{"compound": "NbCrB₃", "space_group": "Cmcm", "method": "r2SCAN", "average Bader charge of Nb [e]": 1.45, "average Bader charge of Cr [e]": 0.90, "average Bader charge of B [e]": -0.78}
{"compound": "Ca2Ni3CuAs4", "space_group": "P-4m2", "method": "r2SCAN", "average Bader charge of Ca [e]": 1.42, "average Bader charge of Ni [e]": -0.13, "average Bader charge of Cu [e]": 0.09, "average Bader charge of As [e]": -0.63}
{"compound": "Li₂V₁₈O₃₉", "space_group": "C2/m", "method": "r2SCAN+U", "average Bader charge of Li [e]": 0.92, "average Bader charge of V [e]": 2.23, "average Bader charge of O [e]": -1.08}
{"compound": "Rb₂SiAs₂", "space_group": "Ibam", "method": "r2SCAN+rVV10", "average Bader charge of Rb [e]": 0.76, "average Bader charge of Si [e]": 1.09, "average Bader charge of As [e]": -1.31}
{"compound": "Zr4ZnC2Sb", "space_group": "P-6m2", "method": "r2SCAN", "average Bader charge of Zr [e]": 1.63, "average Bader charge of Zn [e]": -1.08, "average Bader charge of C [e]": -2.20, "average Bader charge of Sb [e]": -1.03}
{"compound": "NaAgC₅O₅·2H₂O", "space_group": "Pbcm", "method": "r2SCAN+rVV10", "average Bader charge of Na [e]": 0.89, "average Bader charge of Ag [e]": 0.68, "average Bader charge of H [e]": 0.63, "average Bader charge of C [e]": 0.89, "average Bader charge of O [e]": -1.22}
{"compound": "La₂RhCu₄Ga₃", "space_group": "P-4m2", "method": "r2SCAN", "average Bader charge of La [e]": 1.53, "average Bader charge of Rh [e]": -0.76, "average Bader charge of Cu [e]": -0.42, "average Bader charge of Ga [e]": -0.21}
{"compound": "C₁₈H₃₆N₈O₈S₂", "space_group": "P-1", "method": "r2SCAN+rVV10", "average Bader charge of C [e]": 0.67, "average Bader charge of H [e]": 0.25, "average Bader charge of O [e]": -1.27, "average Bader charge of N [e]": -1.34, "average Bader charge of S [e]": -0.04}
{"compound": "Ac2Ag2In", "space_group": "Cmmm", "method": "r2SCAN", "average Bader charge of Ac [e]": 1.49, "average Bader charge of Ag [e]": -0.93, "average Bader charge of In [e]": -1.12}
{"compound": "La₁₂Y₆Sc", "space_group": "R-3", "method": "r2SCAN", "average Bader charge of La [e]": -0.06, "average Bader charge of Y [e]": 0.16, "average Bader charge of Sc [e]": -0.22}
{"compound": "La₃B₂N₄", "space_group": "Immm", "method": "r2SCAN", "average Bader charge of La [e]": 1.83, "average Bader charge of B [e]": 1.27, "average Bader charge of N [e]": -2.01}
{"compound": "AcRh₂Si", "space_group": "Cmcm", "method": "r2SCAN", "average Bader charge of Ac [e]": 1.68, "average Bader charge of Rh [e]": -1.09, "average Bader charge of Si [e]": 0.49}
{"compound": "IrSiSe", "space_group": "P21/c", "method": "r2SCAN", "average Bader charge of Ir [e]": -1.13, "average Bader charge of Si [e]": 1.64, "average Bader charge of Se [e]": -0.51}
{"compound": "NaGa2UI8", "space_group": "P2/m", "method": "r2SCAN+U", "average Bader charge of Na [e]": 0.87, "average Bader charge of Ga [e]": 0.69, "average Bader charge of U [e]": 1.98, "average Bader charge of I [e]": -0.53}
{"compound": "KIn5Te8", "space_group": "C2/m", "method": "r2SCAN+rVV10", "average Bader charge of K [e]": 0.83, "average Bader charge of In [e]": 0.88, "average Bader charge of Te [e]": -0.65}
{"compound": "CaIn₂F₈", "space_group": "C2/m", "method": "r2SCAN", "average Bader charge of Ca [e]": 1.72, "average Bader charge of In [e]": 2.22, "average Bader charge of F [e]": -0.77}